Computed values

Sn2ZrCa3O9 [No. 65] / GGA-PBEsol / E_form -2.6 eV per atom
ZnK4As2 [No. 166] / PET-OMat-S (machine-learned potential) / E_form -0.5 eV per atom
NbGaC2 [No. 186] / RPBE / E_form 0.2 eV per atom
CoSrSeO2 [No. 123] / GGA-PBE / E_form -1.0 eV per atom
GeVCSn [P3m1] / r2SCAN+rVV10 (remark: not the ground state; doubtful: it includes the strain energy of another functional's geometry) / E_form 0.6 eV per atom
half-Heusler BiPdCe / GGA-PBE / E_form -0.8 eV per atom
ScBSb2 [No. 51] / MACE-MPA-0 (machine-learned potential) (remark: doubtful: it includes the strain energy of another functional's geometry) / E_form 0.2 eV per atom
Nb2Ti4HfN7 [No. 160] / GGA-PBEsol (remark: doubtful: it includes the strain energy of another functional's geometry) / E_form -1.7 eV per atom
ordered CdSe0.5S0.5 [No. 186] / GGA-PBE (remark: doubtful: it includes the strain energy of another functional's geometry) / E_form -0.6 eV per atom
TiZrGe2Si2 [No. 22] / DFT-LDA (remark: doubtful: it includes the strain energy of another functional's geometry) / E_form -0.6 eV per atom
Li2TiTa [Pmm2] / SevenNet-l3i5 (machine-learned potential) / E_form 0.4 eV per atom
SiPdGe [No. 129] / PW91 / E_form 0.1 eV per atom
SbSI [No. 11] / PBE+D3(BJ) / E_form -0.5 eV per atom [experiment: SbSI (phase not stated): formation enthalpy = -25.4 kcal/mol (vapour pressure measurement)]
Sr2NbSnO6 [I4/m] / GGA-PBE (remark: doubtful: it includes the strain energy of another functional's geometry) / E_form -2.4 eV per atom
FeLiNa2F6 [No. 164] / GGA-PBE / E_form -2.5 eV per atom
Al4Ga3YN8 [No. 8] / r2SCAN meta-GGA / E_form -1.2 eV per atom
TaInSr2N4 [No. 12] / GGA-PBEsol (remark: doubtful: it includes the strain energy of another functional's geometry) / E_form -0.7 eV per atom
AuPt [No. 187] / MACE-MPA-0 (machine-learned potential) / E_form 0.1 eV per atom
VTaN2 [No. 156] / GGA-PBEsol / E_form -0.9 eV per atom
In2TeS [R-3m] / PET-MAD-S 1.6 (machine-learned potential) / E_form -0.5 eV per atom
Sn3Se2Te [No. 164] / MS2 (remark: doubtful: it includes the strain energy of another functional's geometry) / E_form -0.4 eV per atom
ordered Ga0.5Al0.5Sb [No. 115] / MACE-MPA-0+D3(BJ) (machine-learned potential) / E_form -0.1 eV per atom
Sr2NbTiO6 [I4/m] / GGA-PBEsol / E_form -3.1 eV per atom
TaNbN2 [P-6] / LAK (remark: doubtful: it includes the strain energy of another functional's geometry) / E_form -1.3 eV per atom